Computed values

According to DFT-PBEsol, the coincidence interface of Cu(111) with Ta-terminated rock-salt TaN(111) (commensurate 13:9 interface supercell, rotated 13.9°, TaN strained -2.3%/-2.3%) (remark: not checked against measurements; an idealized interface; the partner has distorted) has a work of cleaving inside the Cu, leaving its interfacial layer attached of 3.02 J/m².
At the RPBE+D4 level, the coincidence interface of Cu(111) with two sheets of graphene (12 surface cells on 13 of graphene, rotated 16.1°, with graphene strained by -1.5% and -1.5%) (remark: not checked against measurements; an idealized interface) shows a work of cleaving inside the Cu, leaving its interfacial layer attached of 4.00 J/m².
According to r²SCAN+rVV10, the coincidence interface of Cu(111) with O-terminated α-Al2O3(0001) (matched at 13:4 surface cells, rotated by 13.9°, Al2O3 strained by -4.2% and -4.2%) (remark: not checked against measurements; an idealized interface; the partner is strained, as a thick film wouldn't be; the bare oxygen-rich face may have a lower form) has a work of cleaving inside the Cu, leaving its interfacial layer attached of 3.73 J/m².